Computed values

At the harmonic transition-state theory on RPBE//rev-vdW-DF2 level, the elementary step CH2C(CH)N* + O* → CHC(CH)N* + OH* on Mo(111) shows a log10 of the forward rate constant in site⁻¹ s⁻¹ at 200 °C and unit coverages of 0.3, a log10 of the forward rate constant in site⁻¹ s⁻¹ at 300 °C and unit coverages of 2.5, a log10 of the forward rate constant in site⁻¹ s⁻¹ at 400 °C and unit coverages of 4.1 and a log10 of the reverse rate coefficient in s⁻¹ per surface site at 300 °C, for unit coverages of the reacting species of 4.1. According to harmonic transition-state theory on r2SCAN+rVV10//rev-vdW-DF2, the reaction Ru(cymene)* → Ru(cyclo[C(C(CH3)2)CHCHC(CH3)CHCH])* + H* on Ru(10-11) (cymene: p-cymene) (remark: the same calculation in rev-vdW-DF2 missed its lab check on barriers) has a log10 kf(200 °C) in s⁻¹ of 6.0, a log10 kf(300 °C) in s⁻¹ of 7.2, a log10 kf(400 °C) in s⁻¹ of 8.0 and a log10 of the reverse rate coefficient in s⁻¹ per surface site at 300 °C, for unit coverages of the reacting species of -1.5. According to harmonic transition-state theory on rev-vdW-DF2, scission of surface-bound CC(CF3)O into surface-bound CF3CO and a carbon adatom on Rh(111) (remark: this method missed its lab check on barriers) has a log10 kf(200 °C) in s⁻¹ of 5.9, a log10 kf(300 °C) in s⁻¹ of 7.2, a log10 kf(400 °C) in s⁻¹ of 8.1 and a log10 of the reverse rate coefficient in s⁻¹ per surface site at 300 °C, for unit coverages of the reacting species of 5.9.